Formula, Space group, Case, Method, Remark, Result
gas-phase dissociative electron attachment e⁻ + Ti(NHMe)4 → Ti(NHMe)3⁻ + NHMe, -, -, ωB97M-V//ωB97X-D3(BJ), not checked against measurements; a ground state's spin is unsure, thermochemical threshold energy at 0 K 3.50 eV
AlN, -, "V_Al-In_Al complex, in the energetically most favorable arrangement on its migration route", r²SCAN, a rival form or path lies close; not checked against measurements, "relaxation volume (charge -3, Fermi level at the valence band top) 14.3 Å³; relaxation volume (charge -3, Fermi level at the conduction band bottom) -6.0 Å³"
clean C54-TiSi2(001), -, "reaction HfCp2Me2 → C12H15Hf* + H* (by C-H scission; HfCp2Me2 = bis(cyclopentadienyl)dimethylhafnium), 1.57 nm² supercell", optB88-vdW//r2SCAN+rVV10, "r2SCAN+rVV10 missed its lab check on barriers; a lower, reacted state exists; the slab has a lower form", activation barrier (from the adsorbed state) 0.65 eV
alpha-quartz SiO2, P3221, "P_Si-N_O complex, most stable geometry for each charge state", r²SCAN, not checked against measurements, "relaxation volume (charge 0) -4.1 Å³; slope of the formation energy with tensile biaxial strain in the (001) plane (charge 0) 16 meV/%; slope of the formation energy with tensile strain under uniaxial stress along [100] (charge 0, minimum over orientations) -2 meV/%; slope of the formation energy with tensile strain under uniaxial stress along [100] (charge 0, maximum over orientations) 19 meV/%"
bare a-InGaZnO4, -, "etch step *GaBr2 + HBr(g) → *GaBr2-Br + H (on 1 Br) (HBr splitting its H-Br bond; once the site has reacted with 2 HBr), at a site with one Ga that starts bonded to O at 1.86, O at 1.96, O at 2.01, O at 2.03 and Br at 2.36 Å, 1.16 nm² cell", HSE06-D3(BJ)//r2SCAN+rVV10, "one patch of a glass that a learned potential made; the path only exchanges a proton, and ends with the molecule whole; the reference surface relaxed to a lower form; the site starts with other ligands than the equation's", calculated gap of the thin slab with its surface states (at the transition state) 2.83 eV
an O vacancy holding two H in amorphous Ga-Zn oxide (Ga:Zn = 1:1), -, -, HSE06 (relaxed in HSE06), a learned potential made the glass; not checked against measurements, "standard deviation over sites of the lowest single-hop barrier (charge 0, H moves among the metals) 0.58 eV; standard deviation over sites of the lowest single-hop barrier (charge 0, from two H on metals to H2) 0.31 eV; standard deviation over sites of the lowest single-hop barrier (charge 0, from two H on metals to one H on metal and a hydroxyl) 0.21 eV"
gas-phase dissociative ionization e⁻ + BCl2(NEtMe) → BCl(NEtMe) + Cl⁺ + 2 e⁻, -, -, r2SCAN-D4//ωB97X-D3(BJ), not checked against measurements, thermochemical threshold energy at 0 K 18.03 eV
SiH3SiH2SiH2 on Ni/Si-terminated NiSi(111) with preadsorbed Cp (1.9 nm⁻²), -, surface cell area 1.54 nm², r2SCAN+rVV10//rev-vdW-DF2, the same calculation in rev-vdW-DF2 missed its lab check on clean surfaces; the clean surface's cell may differ in width, change in adsorption energy from the clean surface (positive if weaker) -0.01 eV
amorphous In-Ga-Zn-O (In:Ga:Zn = 2:2:1), -, "O atom (bonded to 2 In and 2 Ga; 3.82 Å from the defect) at interstitial H (charge +1; as a hydroxyl; nearest metals In at 2.6 Å, In at 2.8 Å, In at 2.9 Å, In at 3.0 Å and Ga at 3.1 Å)", r²SCAN, "not checked against measurements; a learned potential made the glass; without the cell's charged background, about 0.2 eV higher per unit of positive charge; with the core hole its sign may differ", initial-state O 1s binding-energy shift (relative to its element's mean in the defect-free film) 0.97 eV; initial-state O 1s binding-energy shift (relative to the same atom without the defect) -0.02 eV
cyclo[C(CH2)CCCHCH] adsorbed on Sc/Si-terminated ScSi(010) (axes c < a < b), -, -, rev-vdW-DF2, this method missed its lab check, formation energy (against CH4(g) and H2(g)) 6.16 eV
"Pca2₁ HfO2 with 6.25% Bi on cation sites, compensated by vacancies on 1.56% of O sites", -, "fully relaxed at zero stress, one Hf30Bi2O63 special quasirandom structure, uniform switching path that exchanges the polar and spacer layers", r²SCAN, the same calculation in r2SCAN+rVV10 missed its lab check; real films switch at far lower fields, intrinsic coercive field from the path's steepest slope (forward) 13.0 MV/cm; intrinsic coercive field from the path's steepest slope (backward) 8.6 MV/cm
the transition state of the gas-phase reaction Si(CH3)3(OCH3) + cyclo[OSiH2OSiH2] → Si(CH3)3(OSiH2OSiH2OCH3), -, singlet path; second reactant: a molecular model of a siloxane ring of two Si; surface modeled: silica, ωB97X-D3(BJ), -, magnitude of the imaginary frequency 92 cm-1; total Hirshfeld charge on the first reactant's atoms 0.12 e